First-principles data

When Mn5O8 (No. 12) is calculated with a learned potential, harmonic, on a structure that the potential relaxed and DFT didn't, the lowest optical phonon at Γ (negative if imaginary) by a learned potential is 180 cm⁻¹, the highest phonon at Γ without the LO shift by a learned potential is 668 cm⁻¹, the lowest phonon among the waves that double the cell (negative if imaginary) by a learned potential is 62 cm⁻¹, the most imaginary phonon (negative, or 0 if there is none) by a learned potential is 0 cm⁻¹, the top of the phonon spectrum by a learned potential is 688 cm⁻¹ and the mean phonon frequency by a learned potential is 396 cm⁻¹.
We ran PET-OMat, harmonic, on a structure that the potential relaxed and DFT didn't on Li2SrOs2O7 (I4/mmm) and found that its lowest optical phonon at Γ (negative if imaginary) by a learned potential is 87 cm⁻¹, its highest phonon at Γ without the LO shift by a learned potential is 697 cm⁻¹, its lowest phonon among the waves that double the cell (negative if imaginary) by a learned potential is -95 cm⁻¹, its most imaginary phonon (negative, or 0 if there is none) by a learned potential is -95 cm⁻¹ and its top of the phonon spectrum by a learned potential is 785 cm⁻¹.
We ran PET-MAD, harmonic (on a structure that the potential relaxed and DFT didn't) on RbNaZrF6 (P4/nmm) and found that its lowest optical phonon at Γ (negative if imaginary) by a learned potential is 51 cm⁻¹, its highest phonon at Γ without the LO shift by a learned potential is 593 cm⁻¹, its lowest phonon among the waves that double the cell (negative if imaginary) by a learned potential is 13 cm⁻¹, its most imaginary phonon (negative, or 0 if there is none) by a learned potential is 0 cm⁻¹, its top of the phonon spectrum by a learned potential is 636 cm⁻¹ and its mean phonon frequency by a learned potential is 228 cm⁻¹.
When V4Si2O11 (No. 1) is calculated with PET-OMat, harmonic (on a structure that the potential relaxed and DFT didn't), the lowest optical phonon at Γ (negative if imaginary) by a learned potential is 125 cm⁻¹, the highest phonon at Γ without the LO shift by a learned potential is 883 cm⁻¹, the lowest phonon among the waves that double the cell (negative if imaginary) by a learned potential is 72 cm⁻¹, the most imaginary phonon (negative, or 0 if there is none) by a learned potential is 0 cm⁻¹, the top of the phonon spectrum by a learned potential is 968 cm⁻¹ and the mean phonon frequency by a learned potential is 432 cm⁻¹.
When Rb2Ba(O2)2 (No. 72) is calculated with PET-MAD, harmonic (on a structure that the potential relaxed and DFT didn't), the lowest optical phonon at Γ (negative if imaginary) by a learned potential is 10 cm⁻¹, the highest phonon at Γ without the LO shift by a learned potential is 843 cm⁻¹, the lowest phonon among the waves that double the cell (negative if imaginary) by a learned potential is -12 cm⁻¹, the most imaginary phonon (negative, or 0 if there is none) by a learned potential is -12 cm⁻¹ and the top of the phonon spectrum by a learned potential is 846 cm⁻¹.
We ran PET-OMat, harmonic (on a structure that the potential relaxed and DFT didn't) on CeNb6Ru3 (No. 12) and found that its lowest optical phonon at Γ (negative if imaginary) by a learned potential is 48 cm⁻¹, its highest phonon at Γ without the LO shift by a learned potential is 248 cm⁻¹, its lowest phonon among the waves that double the cell (negative if imaginary) by a learned potential is 32 cm⁻¹, its most imaginary phonon (negative, or 0 if there is none) by a learned potential is 0 cm⁻¹, its top of the phonon spectrum by a learned potential is 248 cm⁻¹ and its mean phonon frequency by a learned potential is 155 cm⁻¹.
We ran a learned potential, harmonic, on a structure that the potential relaxed and DFT didn't on CrSClO4 (No. 119) and found that its lowest optical phonon at Γ (negative if imaginary) by a learned potential is 42 cm⁻¹, its highest phonon at Γ without the LO shift by a learned potential is 1127 cm⁻¹, its lowest phonon among the waves that double the cell (negative if imaginary) by a learned potential is 41 cm⁻¹ and its top of the phonon spectrum by a learned potential is 1230 cm⁻¹.
We ran PET-MAD, harmonic (on a structure that the potential relaxed and DFT didn't) on Rb2K7Cl11 (No. 10) and found that its lowest optical phonon at Γ (negative if imaginary) by a learned potential is -27 cm⁻¹, its highest phonon at Γ without the LO shift by a learned potential is 388 cm⁻¹, its lowest phonon among the waves that double the cell (negative if imaginary) by a learned potential is -33 cm⁻¹, its most imaginary phonon (negative, or 0 if there is none) by a learned potential is -33 cm⁻¹ and its top of the phonon spectrum by a learned potential is 388 cm⁻¹.
We ran PET-OMat, harmonic (on a structure that the potential relaxed and DFT didn't) on Mn5Cu8Sb (No. 65) and found that its lowest optical phonon at Γ (negative if imaginary) by a learned potential is 81 cm⁻¹, its highest phonon at Γ without the LO shift by a learned potential is 265 cm⁻¹, its lowest phonon among the waves that double the cell (negative if imaginary) by a learned potential is 41 cm⁻¹, its most imaginary phonon (negative, or 0 if there is none) by a learned potential is 0 cm⁻¹, its top of the phonon spectrum by a learned potential is 266 cm⁻¹ and its mean phonon frequency by a learned potential is 165 cm⁻¹.
When Ba3SrNb2O9 (No. 150) is calculated with a learned potential, harmonic, on a structure that the potential relaxed and DFT didn't, the lowest optical phonon at Γ (negative if imaginary) by a learned potential is 53 cm⁻¹, the highest phonon at Γ without the LO shift by a learned potential is 834 cm⁻¹, the lowest phonon among the waves that double the cell (negative if imaginary) by a learned potential is -67 cm⁻¹, the most imaginary phonon (negative, or 0 if there is none) by a learned potential is -67 cm⁻¹ and the top of the phonon spectrum by a learned potential is 840 cm⁻¹.
We ran PET-OMat, harmonic (on a structure that the potential relaxed and DFT didn't) on Fe(OH)3 (No. 161) and found that its lowest optical phonon at Γ (negative if imaginary) by a learned potential is -128 cm⁻¹, its highest phonon at Γ without the LO shift by a learned potential is 3502 cm⁻¹, its lowest phonon among the waves that double the cell (negative if imaginary) by a learned potential is -62 cm⁻¹, its most imaginary phonon (negative, or 0 if there is none) by a learned potential is -128 cm⁻¹ and its top of the phonon spectrum by a learned potential is 3511 cm⁻¹.
When RaCuScSe3 (No. 63) is calculated with PET-MAD, harmonic, on a structure that the potential relaxed and DFT didn't, the lowest optical phonon at Γ (negative if imaginary) by a learned potential is 41 cm⁻¹, the highest phonon at Γ without the LO shift by a learned potential is 243 cm⁻¹, the lowest phonon among the waves that double the cell (negative if imaginary) by a learned potential is 25 cm⁻¹, the most imaginary phonon (negative, or 0 if there is none) by a learned potential is 0 cm⁻¹, the top of the phonon spectrum by a learned potential is 254 cm⁻¹ and the mean phonon frequency by a learned potential is 120 cm⁻¹.
We ran a learned potential, harmonic, on a structure that the potential relaxed and DFT didn't on CsMnAlF7 (No. 63) and found that its lowest optical phonon at Γ (negative if imaginary) by a learned potential is 35 cm⁻¹, its highest phonon at Γ without the LO shift by a learned potential is 709 cm⁻¹, its lowest phonon among the waves that double the cell (negative if imaginary) by a learned potential is -648 cm⁻¹, its most imaginary phonon (negative, or 0 if there is none) by a learned potential is -648 cm⁻¹ and its top of the phonon spectrum by a learned potential is 731 cm⁻¹.
We ran PET-MAD, harmonic (on a structure that the potential relaxed and DFT didn't) on BiIr2SbS2 (No. 4) and found that its lowest optical phonon at Γ (negative if imaginary) by a learned potential is 90 cm⁻¹, its highest phonon at Γ without the LO shift by a learned potential is 338 cm⁻¹, its lowest phonon among the waves that double the cell (negative if imaginary) by a learned potential is 60 cm⁻¹, its most imaginary phonon (negative, or 0 if there is none) by a learned potential is 0 cm⁻¹, its top of the phonon spectrum by a learned potential is 338 cm⁻¹ and its mean phonon frequency by a learned potential is 194 cm⁻¹.
When Mg3Au (No. 139) is calculated with PET-MAD, harmonic (on a structure that the potential relaxed and DFT didn't), the lowest optical phonon at Γ (negative if imaginary) by a learned potential is 102 cm⁻¹, the highest phonon at Γ without the LO shift by a learned potential is 290 cm⁻¹, the lowest phonon among the waves that double the cell (negative if imaginary) by a learned potential is 17 cm⁻¹, the most imaginary phonon (negative, or 0 if there is none) by a learned potential is 0 cm⁻¹, the top of the phonon spectrum by a learned potential is 330 cm⁻¹ and the mean phonon frequency by a learned potential is 178 cm⁻¹.
We ran a learned potential, harmonic, on a structure that the potential relaxed and DFT didn't on Sr4Ni11O25 (P-1) (element: Ni) and found that its lowest optical phonon at Γ (negative if imaginary) by a learned potential is 26 cm⁻¹, its highest phonon at Γ without the LO shift by a learned potential is 717 cm⁻¹, its lowest phonon among the waves that double the cell (negative if imaginary) by a learned potential is 13 cm⁻¹, its most imaginary phonon (negative, or 0 if there is none) by a learned potential is 0 cm⁻¹, its top of the phonon spectrum by a learned potential is 717 cm⁻¹ and its mean phonon frequency by a learned potential is 414 cm⁻¹.
We ran a learned potential, harmonic, on a structure that the potential relaxed and DFT didn't on RbGeCl3 (No. 40) and found that its lowest optical phonon at Γ (negative if imaginary) by a learned potential is 6 cm⁻¹, its highest phonon at Γ without the LO shift by a learned potential is 336 cm⁻¹, its lowest phonon among the waves that double the cell (negative if imaginary) by a learned potential is -14 cm⁻¹, its most imaginary phonon (negative, or 0 if there is none) by a learned potential is -14 cm⁻¹ and its top of the phonon spectrum by a learned potential is 347 cm⁻¹.
We ran a learned potential, harmonic, on a structure that the potential relaxed and DFT didn't on SrFe2O4 (No. 36) and found that its lowest optical phonon at Γ (negative if imaginary) by a learned potential is 52 cm⁻¹, its highest phonon at Γ without the LO shift by a learned potential is 785 cm⁻¹, its lowest phonon among the waves that double the cell (negative if imaginary) by a learned potential is 41 cm⁻¹, its most imaginary phonon (negative, or 0 if there is none) by a learned potential is 0 cm⁻¹, its top of the phonon spectrum by a learned potential is 800 cm⁻¹ and its mean phonon frequency by a learned potential is 329 cm⁻¹.
When CsSbS2 (No. 15) is calculated with a learned potential, harmonic, on a structure that the potential relaxed and DFT didn't, the lowest optical phonon at Γ (negative if imaginary) by a learned potential is 24 cm⁻¹, the highest phonon at Γ without the LO shift by a learned potential is 351 cm⁻¹, the lowest phonon among the waves that double the cell (negative if imaginary) by a learned potential is 6 cm⁻¹, the most imaginary phonon (negative, or 0 if there is none) by a learned potential is 0 cm⁻¹, the top of the phonon spectrum by a learned potential is 361 cm⁻¹ and the mean phonon frequency by a learned potential is 148 cm⁻¹.
When K2HfI6 (Fm-3m) is calculated with PET-MAD, harmonic (on a structure that the potential relaxed and DFT didn't), the lowest optical phonon at Γ (negative if imaginary) by a learned potential is -41 cm⁻¹, the highest phonon at Γ without the LO shift by a learned potential is 150 cm⁻¹, the lowest phonon among the waves that double the cell (negative if imaginary) by a learned potential is -40 cm⁻¹, the most imaginary phonon (negative, or 0 if there is none) by a learned potential is -41 cm⁻¹ and the top of the phonon spectrum by a learned potential is 177 cm⁻¹.
When LiAgF3 (Pca21) is calculated with PET-OMat, harmonic, on a structure that the potential relaxed and DFT didn't, the lowest optical phonon at Γ (negative if imaginary) by a learned potential is 34 cm⁻¹, the highest phonon at Γ without the LO shift by a learned potential is 513 cm⁻¹, the lowest phonon among the waves that double the cell (negative if imaginary) by a learned potential is 14 cm⁻¹, the most imaginary phonon (negative, or 0 if there is none) by a learned potential is 0 cm⁻¹, the top of the phonon spectrum by a learned potential is 515 cm⁻¹ and the mean phonon frequency by a learned potential is 235 cm⁻¹.
When K3P7 (No. 160) is calculated with PET-MAD, harmonic, on a structure that the potential relaxed and DFT didn't, the lowest optical phonon at Γ (negative if imaginary) by a learned potential is 51 cm⁻¹, the highest phonon at Γ without the LO shift by a learned potential is 472 cm⁻¹, the lowest phonon among the waves that double the cell (negative if imaginary) by a learned potential is -41 cm⁻¹, the most imaginary phonon (negative, or 0 if there is none) by a learned potential is -41 cm⁻¹ and the top of the phonon spectrum by a learned potential is 473 cm⁻¹.
When MgH(BH4) (No. 19) is calculated with a learned potential, harmonic, on a structure that the potential relaxed and DFT didn't, the lowest optical phonon at Γ (negative if imaginary) by a learned potential is 37 cm⁻¹, the highest phonon at Γ without the LO shift by a learned potential is 2456 cm⁻¹, the lowest phonon among the waves that double the cell (negative if imaginary) by a learned potential is 17 cm⁻¹, the most imaginary phonon (negative, or 0 if there is none) by a learned potential is 0 cm⁻¹, the top of the phonon spectrum by a learned potential is 2458 cm⁻¹ and the mean phonon frequency by a learned potential is 1031 cm⁻¹.
When Ba2Bi2Te2S3 (No. 115) is calculated with a learned potential, harmonic, on a structure that the potential relaxed and DFT didn't, the lowest optical phonon at Γ (negative if imaginary) by a learned potential is -57 cm⁻¹, the highest phonon at Γ without the LO shift by a learned potential is 326 cm⁻¹, the lowest phonon among the waves that double the cell (negative if imaginary) by a learned potential is -57 cm⁻¹, the most imaginary phonon (negative, or 0 if there is none) by a learned potential is -57 cm⁻¹ and the top of the phonon spectrum by a learned potential is 328 cm⁻¹.
When BaMg5Sb4 (I-4m2) (element: Ba) is calculated with a learned potential, harmonic, on a structure that the potential relaxed and DFT didn't, the lowest optical phonon at Γ (negative if imaginary) by a learned potential is 29 cm⁻¹, the highest phonon at Γ without the LO shift by a learned potential is 295 cm⁻¹, the lowest phonon among the waves that double the cell (negative if imaginary) by a learned potential is 16 cm⁻¹, the most imaginary phonon (negative, or 0 if there is none) by a learned potential is 0 cm⁻¹, the top of the phonon spectrum by a learned potential is 317 cm⁻¹ and the mean phonon frequency by a learned potential is 154 cm⁻¹.
When Ag3SbS4 (R3c) is calculated with a learned potential, harmonic, on a structure that the potential relaxed and DFT didn't, the lowest optical phonon at Γ (negative if imaginary) by a learned potential is 33 cm⁻¹, the highest phonon at Γ without the LO shift by a learned potential is 386 cm⁻¹, the lowest phonon among the waves that double the cell (negative if imaginary) by a learned potential is 25 cm⁻¹, the most imaginary phonon (negative, or 0 if there is none) by a learned potential is 0 cm⁻¹, the top of the phonon spectrum by a learned potential is 398 cm⁻¹ and the mean phonon frequency by a learned potential is 170 cm⁻¹.
We ran PET-MAD, harmonic (on a structure that the potential relaxed and DFT didn't) on TlBr (I41md) and found that its lowest optical phonon at Γ (negative if imaginary) by a learned potential is 23 cm⁻¹, its highest phonon at Γ without the LO shift by a learned potential is 92 cm⁻¹, its lowest phonon among the waves that double the cell (negative if imaginary) by a learned potential is -4 cm⁻¹ and its top of the phonon spectrum by a learned potential is 121 cm⁻¹.
When (H3O)Cl·H2O (Pm) is calculated with PET-MAD, harmonic (on a structure that the potential relaxed and DFT didn't), the lowest optical phonon at Γ (negative if imaginary) by a learned potential is 106 cm⁻¹, the highest phonon at Γ without the LO shift by a learned potential is 3431 cm⁻¹, the lowest phonon among the waves that double the cell (negative if imaginary) by a learned potential is 30 cm⁻¹, the most imaginary phonon (negative, or 0 if there is none) by a learned potential is 0 cm⁻¹, the top of the phonon spectrum by a learned potential is 3481 cm⁻¹ and the mean phonon frequency by a learned potential is 1099 cm⁻¹.
When MnFeF6 (No. 15) is calculated with PET-OMat, harmonic (on a structure that the potential relaxed and DFT didn't), the lowest optical phonon at Γ (negative if imaginary) by a learned potential is -262 cm⁻¹, the highest phonon at Γ without the LO shift by a learned potential is 580 cm⁻¹, the lowest phonon among the waves that double the cell (negative if imaginary) by a learned potential is -250 cm⁻¹, the most imaginary phonon (negative, or 0 if there is none) by a learned potential is -262 cm⁻¹ and the top of the phonon spectrum by a learned potential is 642 cm⁻¹.
When ordered K0.5Na0.5Si4 (No. 10) is calculated with a learned potential, harmonic, on a structure that the potential relaxed and DFT didn't, the lowest optical phonon at Γ (negative if imaginary) by a learned potential is 48 cm⁻¹, the highest phonon at Γ without the LO shift by a learned potential is 509 cm⁻¹, the lowest phonon among the waves that double the cell (negative if imaginary) by a learned potential is 11 cm⁻¹, the most imaginary phonon (negative, or 0 if there is none) by a learned potential is 0 cm⁻¹, the top of the phonon spectrum by a learned potential is 509 cm⁻¹ and the mean phonon frequency by a learned potential is 279 cm⁻¹.
We ran a learned potential, harmonic, on a structure that the potential relaxed and DFT didn't on CsAuO2 (No. 141) and found that its lowest optical phonon at Γ (negative if imaginary) by a learned potential is -61 cm⁻¹, its highest phonon at Γ without the LO shift by a learned potential is 654 cm⁻¹, its lowest phonon among the waves that double the cell (negative if imaginary) by a learned potential is -59 cm⁻¹, its most imaginary phonon (negative, or 0 if there is none) by a learned potential is -61 cm⁻¹ and its top of the phonon spectrum by a learned potential is 670 cm⁻¹.
When Ca3Fe(SO4)4 (No. 25) (element: Fe) is calculated with PET-OMat, harmonic (on a structure that the potential relaxed and DFT didn't), the lowest optical phonon at Γ (negative if imaginary) by a learned potential is -38 cm⁻¹, the highest phonon at Γ without the LO shift by a learned potential is 1120 cm⁻¹, the lowest phonon among the waves that double the cell (negative if imaginary) by a learned potential is -37 cm⁻¹, the most imaginary phonon (negative, or 0 if there is none) by a learned potential is -38 cm⁻¹ and the top of the phonon spectrum by a learned potential is 1172 cm⁻¹.